Task: estimate the HSE06 result for triclinic Y₇TiGeW₇O₃₂ [P1, triclinic].
Answer: theoretical VBM–CBM gap 1.70 eV

Q: What does HSE06 give for monoclinic Tl₅GeS₄ [C2/m, monoclinic]?
A: The theoretical VBM–CBM gap is 0.25 eV.

Q: What does HSE06 give for tetragonal Ba₂InO₃Cl [P4/nmm, tetragonal]?
A: The theoretical VBM–CBM gap is 3.48 eV.

Task: estimate the HSE06 result for MnGa14SnAs16 [I-42m].
Answer: theoretical VBM–CBM gap 1.11 eV

Q: What does r2SCAN give for rhombohedral Hg₃Hf₆N₄ [R3̄m, rhombohedral]?
A: The theoretical VBM–CBM gap is 0.00 eV.

Q: What does HSE06 give for hexagonal Be₂SeS [P6₃mc, hexagonal]?
A: The theoretical VBM–CBM gap is 3.89 eV.

Q: What does HSE06+D3 give for monoclinic TlBi₃In₇SbS₁₈ [Pm, monoclinic]?
A: The theoretical VBM–CBM gap is 2.13 eV.

Q: What does HSE06 give for orthorhombic Mg₁₉OsS₂₀ [Pmmm, orthorhombic]?
A: The theoretical VBM–CBM gap is 1.80 eV.

Task: estimate the r2SCAN result for orthorhombic Sc₅As₂S [Pnma, orthorhombic].
Answer: theoretical VBM–CBM gap 0.00 eV

Q: What does DD-r2SCANH with spin-orbit coupling give for monoclinic Cu₂Mg₁₀Zn₁₃Te₂₄ [Pm, monoclinic]?
A: The theoretical VBM–CBM gap is 2.34 eV.

Task: estimate the HSE06 result for orthorhombic LiCdInI₄ [Pnma, orthorhombic].
Answer: theoretical VBM–CBM gap 2.68 eV

Task: estimate the r2SCAN+rVV10 result for CsPa3O8 [Cmcm].
Answer: theoretical VBM–CBM gap 3.15 eV

Q: What does HSE06 give for RbGaGe4Se10 [P-1]?
A: The theoretical VBM–CBM gap is 2.42 eV.

Task: estimate the r2SCAN result for Mg4As2Te [Fd-3m].
Answer: theoretical VBM–CBM gap 1.72 eV

Task: estimate the PBE0 result for CaHfTa2O8 [P2].
Answer: theoretical VBM–CBM gap 6.62 eV

Task: estimate the r2SCAN result for ErCuZn2O4 [P-3m1] (remark: 4f levels left out).
Answer: theoretical VBM–CBM gap 1.77 eV

Q: What does DD-r2SCANH with spin-orbit coupling give for monoclinic Ag₂CdSiSeS₃ [Cm, monoclinic]?
A: The theoretical VBM–CBM gap is 2.21 eV.

Task: estimate the HSE06 result for cubic Pr₃Cu₃Sb₄ [I4̄3d, cubic] (remark: 4f levels left out).
Answer: theoretical VBM–CBM gap 0.45 eV

Q: What does DD-RSH-CAM with spin-orbit coupling give for tetragonal Li₂LaInSe₄ [I4̄2m, tetragonal]?
A: The theoretical VBM–CBM gap is 2.63 eV.

Task: estimate the r2SCAN+rVV10 result for orthorhombic NaCd₃₀MoTe₂₄Se₈ [Cmm2, orthorhombic].
Answer: theoretical VBM–CBM gap 0.80 eV

Q: What does HSE06 give for tetragonal RbGa₃F₈ [P4/nmm, tetragonal]?
A: The theoretical VBM–CBM gap is 4.70 eV.

Q: What does HSE06 give for trigonal InAlWO₆ [P321, trigonal]?
A: The theoretical VBM–CBM gap is 4.20 eV.

Task: estimate the r2SCAN0 result for rhombohedral yttrium molybdate [R3̄c, rhombohedral].
Answer: theoretical VBM–CBM gap 6.74 eV
In experiments on Y2Mo3O12 (phase not stated), the optical gap is 4.1 eV (undoped, sol-gel sample, absorbs water, optical absorption).

Q: What does r2SCAN give for tetragonal Cu₂HgGa [P4/nmm, tetragonal]?
A: The theoretical VBM–CBM gap is 0.00 eV.

Task: estimate the r2SCAN result for AcNiC2 [P41].
Answer: theoretical VBM–CBM gap 0.00 eV

Q: What does r2SCAN give for trigonal Ba₇Ca₁₆BeBr₄₈ [P31m, trigonal]?
A: The theoretical VBM–CBM gap is 4.67 eV.

Task: estimate the HSE06 with spin-orbit coupling result for trigonal indium(II) selenide [P3̄m1, trigonal].
Answer: theoretical VBM–CBM gap 0.96 eV
As measured, InSe (phase not stated) has a band gap of 1.3 eV (298 K, direct, bulk).

Task: estimate the HSE06 result for tetragonal LiClF₄ [I4̄, tetragonal].
Answer: theoretical VBM–CBM gap 5.58 eV

Q: What does HSE06 give for Sr2MnTaO6 [I4/m]?
A: The theoretical VBM–CBM gap is 2.52 eV.

Q: What does HSE06 give for Cu2InAlTe4 [I-4]?
A: The theoretical VBM–CBM gap is 1.56 eV.

Task: estimate the HSE06 result for orthorhombic TaO(AsO₄) [Pnma, orthorhombic].
Answer: theoretical VBM–CBM gap 5.46 eV

Task: estimate the HSE06 result for tetragonal BiGaO₃ [I4/m, tetragonal].
Answer: theoretical VBM–CBM gap 3.11 eV